- MnAg₂ (Immm): r2SCAN meta-GGA ħω_p (minimum over directions) 7.02 eV, largest plasma energy ħω_p along any direction 7.23 eV, intraband plasma frequency for a-axis polarisation 7.19 eV, b-axis plasma frequency 7.23 eV, ħω_p,c 7.02 eV, r.m.s. velocity on the Fermi surface 9.58 10⁵ m/s
- ordered Zr₀.₅Ti₀.₅ (Pmma): GGA-PBEsol ħω_p (minimum over directions) 3.74 eV, largest plasma energy ħω_p along any direction 3.93 eV, intraband plasma frequency for a-axis polarisation 3.74 eV, b-axis plasma frequency 3.93 eV, ħω_p,c 3.76 eV, r.m.s. velocity on the Fermi surface 3.33 10⁵ m/s